First-principles data

Gd-doped m-HfO2 (P21/c), 6.25 cat% Gd, with 1.56% compensating O vacancies, clamped to the polar phase's (001) plane at 0% biaxial strain, in its own lowest orientation, one quasi-random Hf30Gd2O63 cell; r2SCAN+rVV10; effective coordination number of Gd: 6.8; mean bond length of Gd: 2.287 Å; effective coordination number of Hf: 6.6; mean bond length of Hf: 2.121 Å; effective coordination number of O: 3.4; mean bond length of O: 2.128 Å
OH-covered am-InGaZnO4 in a rearranged geometry, with 6.9 × 10¹⁴ OH/cm² replaced by Br, reaction OH(surface) + HBr(g) → Br(surface) + H2O(g), 1.16 nm² cell; RPA@PBEsol//r2SCAN+rVV10 (remark: not checked against measurements; a rebuilt layer, which a real surface needn't reach; one patch of a glass that a learned potential made); mean reaction energy (from zero up to this coverage): -0.50 eV